{"compound": "Pca21-phase HfO₂ doped with 6.25% La and 6.25% Sc (cation-site basis) and containing 3.12% compensating O vacancies (O-site basis)", "system": "zero stress, single Hf₂₈La₂Sc₂O₆₂ SQS, single domain, axis 1 ∥ long axis, axis 3 ∥ P (fluorite reference)", "method": "DFT-r2SCAN", "remark": "not checked against measurements", "elastic stiffness constant C44 [GPa]": 85, "elastic stiffness constant C55 [GPa]": 72, "elastic stiffness constant C66 [GPa]": 107}
{"compound": "the gas-phase dissociative electron attachment e⁻ + SnF2(OH) → SnF2 + OH⁻", "method": "PBE0-D3(BJ)//ωB97X-D3(BJ)", "remark": "not checked against measurements", "0 K thermochemical threshold energy [eV]": 0.01}
{"compound": "silicon (100)-(2×1) with a single hydrogen on each dimer atom", "system": "etch step (*Si)2(*SiH)SiH + Br2(g) → (*Si)2SiHBr + *SiHBr (Br2 breaking the Si-Si dimer bond), cell area 1.18 nm²", "method": "ωB97M-V//r2SCAN+rVV10", "remark": "r2SCAN+rVV10 missed its lab check on barriers; a lower path may exist", "barrier height measured from the adsorbed state [eV]": 0.78, "transition-state energy relative to the separated reactants [eV]": 0.57, "backward reaction barrier [eV]": 3.32, "largest cumulative energy rise between any state and a later one on the reaction pathway [eV]": 0.78}
{"compound": "InGaZnO₄ in the amorphous state", "system": "Zn atom (bonded to 3 O; to 5 O without the defect; 2.45 Å from the defect) at an O vacancy (charge +2; the missing O was bonded to 1 In and 3 Zn; nearest metals Zn at 2.2 Å, In at 2.2 Å, Zn at 2.4 Å, Zn at 2.5 Å and Zn at 3.3 Å)", "method": "DFT-r2SCAN", "remark": "not checked against measurements; a learned potential made the glass; without the cell's charged background, about 0.2 eV higher per unit of positive charge; with the core hole its sign may differ", "Zn 1s binding energy shift without final-state effects, relative to the Zn average in the defect-free film [eV]": 0.79, "Zn 1s binding energy shift in the initial-state approximation, relative to the same atom without the defect [eV]": 0.93}
{"compound": "La₂Ni₅B₄", "space_group": "No. 12", "system": "r²SCAN geometry, b < c < a setting", "method": "LAK", "ρλ product (constant mean free path, from the direction-averaged conductivity) [×10⁻¹⁶ Ω m²]": 21.1}
{"compound": "unsupported (010) nanosheet comprising 6 cationic layers of orthorhombic Pca21-ZrO₂", "system": "uncapped slab with 1×2 periodicity, polar axis ∥ c", "method": "LDA on r2SCAN+rVV10 geometries", "remark": "not checked against measurements", "surface energy (mean of both faces) [J m⁻²]": 1.95, "E_rel (reference: bulk monoclinic P21/c) [meV per cation]": 583.9, "E_rel of the parent crystal (reference: bulk monoclinic P21/c) [meV per cation]": 40.1, "abs. face-to-face vacuum-level offset [eV]": 0.65}
{"compound": "amorphous indium gallium zinc oxide with an atomic ratio of In:Ga:Zn = 1:3:2", "system": "Zn atom (neighbours O at 1.92, 1.92, 1.96 and 2.00 Å; nearest metal Zn at 2.80 Å; 2.57 Å from the defect) at an O vacancy (charge +1; the missing O was bonded to 2 In, 1 Ga and 1 Zn; nearest metals In at 1.7 Å, Ga at 1.8 Å, Zn at 2.6 Å, In at 2.6 Å and Ga at 3.7 Å)", "method": "LAK on r2SCAN geometries", "remark": "not checked against measurements; a learned potential made the glass; the isotropic part lacks core polarization; this form is never the stable one in HSE06", "contact hyperfine coupling to the Zn-67 nucleus [MHz]": -10.2, "⁶⁷Zn hyperfine coupling A_xx (smallest-magnitude principal value) [MHz]": -9.0, "⁶⁷Zn HFC tensor principal value of intermediate magnitude [MHz]": -10.3, "zinc-67 principal hyperfine parameter A of largest magnitude [MHz]": -11.2}
{"compound": "amorphous indium gallium zinc oxide with an atomic ratio of In:Ga:Zn = 1:1:2", "system": "O atom (of a hydroxyl; neighbours Ga at 1.88 Å (which has 4 O), Zn at 1.99 Å (3 O); H at 0.983 Å; 0.98 Å from the defect) at an O vacancy holding two H (charge +2; as one H on metal and a hydroxyl; the missing O was bonded to 2 In and 2 Zn; nearest metals Zn at 1.8 Å, In at 2.1 Å, In at 2.4 Å, Zn at 3.0 Å and Ga at 3.4 Å)", "method": "HSE06 on r2SCAN geometries", "remark": "such values missed their lab check; a learned potential made the glass; the sign means little, as η is near 1", "C_Q(¹⁷O) [MHz]": 5.62, "asymmetry parameter η of the electric field gradient tensor": 0.86}
{"compound": "gas-phase dissociative ionization e⁻ + RuCp2 → RuCp⁺ + Cp + 2 e⁻", "method": "PBE0-D3(BJ)//ωB97X-D3(BJ)", "remark": "not checked against measurements", "0 K thermochemical threshold energy [eV]": 11.59}
{"compound": "ligand exchange reaction [TiO(H₂O)₅]²⁺ + C₂H₂O₄ → [TiO(C₂H₂O₄)(H₂O)₄]²⁺ + H₂O in water", "system": "ligand, in any protonation state: oxalate", "method": "ωB97M-V/C-PCM//B3LYP-D4 with no outer waters", "remark": "not checked against measurements, and ωB97M-V/SMD's mean absolute error on binding constants is 8.1 log units", "log K at 25 °C": -4.4}
{"compound": "gaseous OsS2", "system": "name: osmium disulfide", "method": "ωB97M-V//ωB97X-D3(BJ)", "2S+1 (ground state)": 3}
{"compound": "amorphous In-Ga-Zn oxide (In:Ga:Zn = 4:1:1)", "system": "O atom (bonded to 2 In and 1 Ga at 1.83 to 2.21 Å), defect-free, quenched sample 1", "method": "LAK on r2SCAN geometries", "remark": "such values missed their lab check; a learned potential made the glass", "C_Q(¹⁷O) [MHz]": 4.62}
{"compound": "gas-phase ion-pair formation e⁻ + GeCl2(OEt) → GeCl2⁻ + OEt⁺ (rearranged) + e⁻", "method": "ωB97M-V//ωB97X-D3(BJ)", "remark": "not checked against measurements", "0 K thermochemical threshold energy [eV]": 6.44}
{"compound": "gaseous CoOCl2", "system": "name: dichlorooxocobalt", "method": "binary-encounter-Bethe (BEB) theory on Hartree-Fock orbitals with an ωB97M-V threshold", "remark": "not checked against measurements; Hartree-Fock's electronic state may differ from DFT's", "maximum total electron ionization cross section σ_max [Å²]": 9.40, "electron energy at the peak of the ionisation cross section [eV]": 82}
{"compound": "amorphous indium gallium zinc oxide with an atomic ratio of In:Ga:Zn = 2:1:3", "system": "O atom (bonded to 1 In and 3 Zn; 2.84 Å from the defect) at an O vacancy (charge +2; the missing O was bonded to 1 In, 1 Ga and 2 Zn; nearest metals Zn at 1.8 Å, In at 2.1 Å, Zn at 2.5 Å, Ga at 2.7 Å and Zn at 3.1 Å)", "method": "HSE06 on r2SCAN geometries", "remark": "such values missed their lab check; a learned potential made the glass; includes a lasting rearrangement of the glass", "C_Q(¹⁷O) [MHz]": -4.21}
{"compound": "amorphous InZnO_x (In/Zn = 1/5)", "system": "O atom (bonded to 4 Zn; 3.59 Å from the defect) at an O vacancy holding two H (charge +2; as one H on metal and a hydroxyl; the missing O was bonded to 1 In and 3 Zn; nearest metals Zn at 1.9 Å, Zn at 2.2 Å, In at 2.3 Å, Zn at 2.8 Å and Zn at 3.1 Å)", "method": "HSE06 on r2SCAN geometries", "remark": "such values missed their lab check; a learned potential made the glass", "C_Q(¹⁷O) [MHz]": -2.44}